Computed values

Task: estimate the PBE result for Cu4 Pb2 Zr3 (P-62m) (remark: doubtful: it includes the strain energy of another functional's geometry).
Answer: formation energy -0.1 eV per atom

Task: estimate the LDA result for YSc4N5 (I4/m) (remark: doubtful: it includes the strain energy of another functional's geometry).
Answer: formation energy -2.3 eV per atom

Q: What does r2SCAN+D3(BJ)-ATM give for Ge1 O12 Si4 Sn1 (C2)?
A: The formation energy is -2.6 eV per atom.

Task: estimate the PBE result for Cr4 Cu1 Mg1 Se8 (F-43m).
Answer: formation energy -0.6 eV per atom

Task: estimate the rVV10 result for CoCrS2Br2 (Pmm2).
Answer: lattice constant a 3.500 Å, lattice constant b 4.644 Å, lattice constant c 7.861 Å, density 4.352 g/cm³, mean distance to the nearest neighbour 2.381 Å and mean spacing of the layers 7.862 Å

Task: estimate the PBE result for ordered InP0.5Sb0.5 (R3m) (remark: doubtful: it includes the strain energy of another functional's geometry).
Answer: formation energy -0.1 eV per atom

Task: estimate the HSE06 result for a 2D slab of Sb2 Te3 (R-3m) (1 monolayer).
Answer: ionization potential 5.1 eV

Q: What does PBEsol give for a neutral Si vacancy (site 2 of 5) in SnSi5 (P3m1) (24-atom cell)?
A: The mean outward shift of the defect site's first shell of neighbours is -0.363 Å and the largest shift of a host atom is 0.881 Å.

Q: What does PBEsol give for Al1 Ga2 In3 O12 Zn3 (Cm) (remark: doubtful)?
A: The hole mass (harmonic mean over directions) is 1.209 m_e.

Q: What does LDA give for Al3 C3 In1 (P-6m2)?
A: The lattice constant a is 3.380 Å and the lattice constant c is 9.376 Å.

Q: What does PBE+D4 give for the (100) surface of Ga2NP (Pmn21) (5.2 Å film)?
A: The ionization potential is 5.6 eV.

Q: What does PET-OMat-S (machine-learned potential) give for the (10-11) Fe6 Ge6 Nb1 surface (P6/mmm) (d_slab = 11.5 Å)?
A: The surface energy is 1.3 J/m².